DFT results

At the r²SCAN level, hexagonal Si$_3$N$_4$ (P6$_3$/m) (β-Si$_3$N$_4$ type, [10$\bar{1}$1] tension, other stress components relaxed) shows an effective elastic modulus of the slowest sound wave at tensile strain ε = 22.5% of 44.0 GPa.
According to r²SCAN, cubic NiAl intermetallic (Pm$\bar{3}$m) (uniaxial deformation normal to the (100) planes, Poisson effect suppressed) (remark: run without spin, though a magnetic state lies lower at the highest stress; past the first instability in r2SCAN) has an effective elastic modulus of the slowest sound wave at tensile strain ε = 21% of 22.1 GPa, an effective elastic modulus of the slowest sound wave at tensile strain ε = 24% of 19.3 GPa, an effective elastic modulus of the slowest sound wave at tensile strain ε = 27% of 19.4 GPa, an effective elastic modulus of the slowest sound wave at tensile strain ε = 30% of 18.7 GPa and an effective elastic modulus of the slowest sound wave at tensile strain ε = 48% of -1.8 GPa.